| Crystal | Space group | Method | Result |
|---|---|---|---|
| Cu6La2Ba4O13 | Fmmm, No. 69 | r2SCAN shifted to the HSE06 gap | refractive index for 589 nm light polarised parallel to the a-axis 2.62; refractive index along the b axis at 589 nm 3.29; refractive index along the c axis at 589 nm 2.31 |
| BiB3S6 | P1, No. 1 | r2SCAN shifted to the HSE06 gap | refractive index for 589 nm light polarised at an angle of 18° to the b-axis 3.06; index of refraction at 589 nm for light polarized 43° from the c-axis 3.15; refractive index n at 47° from [100] (λ = 589 nm) 3.67 |
| Mn2Sr5N6 | C2/c, No. 15 | r2SCAN shifted to the HSE06 gap | index of refraction at 589 nm for light polarized 35° from the c-axis 2.82; refractive index along the b axis at 589 nm 3.01; refractive index n at 23° from [100] (λ = 589 nm) 2.98 |
| PuKRbF6 | P-31c, No. 163 | r2SCAN shifted to the HSE06 gap | no(589 nm) 1.42; refractive index along the c axis at 589 nm 1.39 |
| SrZn3C4O12 | R32, No. 155 | r2SCAN shifted to the HSE06 gap | no(589 nm) 1.79; refractive index along the c axis at 589 nm 1.60 |
| Cr(PO4)F | P-1 | r2SCAN+U shifted to the HSE06 gap | index of refraction at 589 nm for light polarized 13° from the c-axis 2.13; refractive index n for 589 nm light polarised nearly perpendicular to (010) 2.93; refractive index n at 7° from [100] (λ = 589 nm) 3.36 |
| LuBa3B9O18 | P6_3/m, No. 176 | r2SCAN shifted to the HSE06 gap | no(589 nm) 1.71; refractive index along the c axis at 589 nm 1.63 |
| Mg4NaP3 | R-3m, No. 166 | r2SCAN shifted to the HSE06 gap | no(589 nm) 2.81; refractive index along the c axis at 589 nm 2.95 |
| LiGaSe2O8 | C2/m, No. 12 | r2SCAN shifted to the HSE06 gap | refractive index n at 19° from [100] (λ = 589 nm) 1.78; refractive index along the b axis at 589 nm 1.79; index of refraction at 589 nm for light polarized 21° from the c-axis 1.82 |
| Bi2O9S2 | P-1, No. 2 | r2SCAN shifted to the HSE06 gap + SOC | index of refraction at 589 nm for light polarized 38° from the c-axis 1.90; refractive index n at 26° from [100] (λ = 589 nm) 1.91; refractive index for 589 nm light polarised at an angle of 48° to the b-axis 1.93 |
| Cu3BiS3 | P2_12_12_1, No. 19 | r2SCAN shifted to the HSE06 gap | refractive index for 589 nm light polarised parallel to the a-axis 3.57; refractive index along the b axis at 589 nm 3.60; refractive index along the c axis at 589 nm 3.86 |
| ScCuRaS3 | Cmcm, No. 63 | r2SCAN shifted to the HSE06 gap | refractive index for 589 nm light polarised parallel to the a-axis 2.79; refractive index along the b axis at 589 nm 2.62; refractive index along the c axis at 589 nm 2.83 |